Calculated properties

YCo₂P₂ in P4/nmm, tetragonal
functional: DFT (PBEsol)
lowest zone-centre optic mode frequency (negative when imaginary): 131.5 cm⁻¹

(112̄0) InAl₃P₂Sb₂ surface in P3m1, trigonal, 4.2 Å film
functional: SCAN+rVV10
remark: doubtful: it includes the strain energy of another functional's geometry
E_surf: 0.61 J/m^2

A15 Nb₃Si in Pm3̄n, cubic, Si-site Mg, 1 in 8
functional: r2SCAN+D3(BJ)-ATM
energy of substitution: 2.76 eV

VSnS₃Te in P3m1, trigonal, neutral Sn vacancy, 24-atom cell
functional: HSE06+D3(BJ)
DOS within ~0.4 eV of EF: 0.271 states/eV per atom
electron spin polarization in an energy window around EF: 59.71 %
net spin magnetization integrated over the cell: 2.08 μ_B
maximum spin magnetic moment on a single atom: 1.660 μ_B